Crystal; Space group; Functional; Result
cubic Na3AsS3; P2_13; r²SCAN; "average Bader volume of Na 9.7 Å3; average Bader volume of As 21.8 Å3; average Bader volume of S 34.8 Å3"
tetragonal Rh5Ga4Ge; P4/mmm; r²SCAN; "average Bader volume of Rh 16.1 Å3; average Bader volume of Ga 10.9 Å3; average Bader volume of Ge 12.6 Å3"
tetragonal ordered ZrIn0.75Al0.25; P4/mmm; r²SCAN; "average Bader volume of Zr 18.2 Å3; average Bader volume of In 25.4 Å3; average Bader volume of Al 21.1 Å3"
tetragonal YOF; P4/nmm; r²SCAN; "average Bader volume of Y 13.0 Å3; average Bader volume of O 12.7 Å3; average Bader volume of F 15.4 Å3"
rhombohedral C18H48GeSi4; R3; r²SCAN+rVV10; "average Bader volume of Ge 25.7 Å3; average Bader volume of Si 7.9 Å3; average Bader volume of C 12.0 Å3; average Bader volume of H 7.1 Å3"
cubic PdSnGe; F-43m; r²SCAN; "average Bader volume of Pd 19.9 Å3; average Bader volume of Sn 21.5 Å3; average Bader volume of Ge 20.0 Å3"
orthorhombic Mn5Co6Ru; Cmmm; r²SCAN; "average Bader volume of Mn 10.7 Å3; average Bader volume of Co 12.3 Å3; average Bader volume of Ru 15.2 Å3"
monoclinic Sc2MnGe2; C2/m; r²SCAN; "average Bader volume of Sc 12.3 Å3; average Bader volume of Mn 15.9 Å3; average Bader volume of Ge 25.2 Å3"
Ba2Au4SnSb3; P-4m2; r²SCAN+rVV10; "average Bader volume of Ba 26.8 Å3; average Bader volume of Au 26.3 Å3; average Bader volume of Sn 24.5 Å3; average Bader volume of Sb 26.3 Å3"
triclinic Zr3V4Fe2; P-1; r²SCAN; "average Bader volume of Zr 15.5 Å3; average Bader volume of V 15.2 Å3; average Bader volume of Fe 18.4 Å3"
orthorhombic HfIrGa2; Cmcm; r²SCAN; "average Bader volume of Hf 14.2 Å3; average Bader volume of Ir 22.5 Å3; average Bader volume of Ga 14.4 Å3"
tetragonal CaAu2Br8; I422; r²SCAN+rVV10; "average Bader volume of Ca 14.3 Å3; average Bader volume of Au 21.4 Å3; average Bader volume of Br 32.6 Å3"